According to r2SCAN+U, Cr2O(PO4) (C2/c) has an average Bader charge of Cr of 1.72 e, an average Bader charge of P of 3.90 e and an average Bader charge of O of -1.47 e.